Simulation summary

Crystal  Space group  Case  Theory  Remark  Result
tetragonal ordered W0.75Mo0.25  P4/nmm  (100) slab, 6.3 Å film  DFT-PBEsol  -  density of states within about 0.2 eV of the Fermi level 1.222 states/eV per atom
Ag4Mg2Sr  -  (100) film, about 11 Å thick (on the ordered crystal's own axes), with Zn for the outermost Ag  vdW-DF2  -  density of states within about 0.2 eV of the Fermi level 0.378 states/eV per atom
L21 InAg2Y  -  (110) slab, 4.9 Å film  DFT (LDA)  -  density of states within about 0.2 eV of the Fermi level 0.522 states/eV per atom
orthorhombic In2AgNi  Imm2  (100) slab, 8.8 Å film  DFT-r2SCAN  -  density of states within about 0.2 eV of the Fermi level 0.428 states/eV per atom
rhombohedral Cu3Ag  R-3m  (11-20) slab, 5.3 Å film  DFT-r2SCAN  -  density of states within about 0.2 eV of the Fermi level 0.338 states/eV per atom
tetragonal Ni3Sc2Y  P4/mmm  (110) slab, 6.8 Å film  HSE12s  doubtful  density of states within about 0.2 eV of the Fermi level 0.617 states/eV per atom
tetragonal Au3TiMg2  P4/mmm  -  DFT-r2SCAN  -  density of states within about 0.2 eV of the Fermi level 0.464 states/eV per atom; spin polarisation near the Fermi level 15.35 %; largest spin moment on one atom 0.937 μB
trigonal Sn2AuNi2  P3m1  (11-20) slab, 8.5 Å film  HSE12+SOC  -  density of states within about 0.2 eV of the Fermi level 0.384 states/eV per atom
orthorhombic CuAsSe  Pnma  (100) slab, 17.4 Å film  DFT-PBEsol  -  density of states within about 0.2 eV of the Fermi level 0.117 states/eV per atom
SrIrCoB2  I-4m2  (100) surface, 7.5 Å film  DFT-HSE06  doubtful  density of states within about 0.2 eV of the Fermi level 0.291 states/eV per atom
tetragonal Sc4AsSe4  I4/m  (001) slab, 5.4 Å film  DFT-r2SCAN  -  density of states within about 0.2 eV of the Fermi level 0.570 states/eV per atom
cubic BiNiIn  F-43m  (110) slab, 11.2 Å film  DFT-r2SCAN  -  density of states within about 0.2 eV of the Fermi level 0.428 states/eV per atom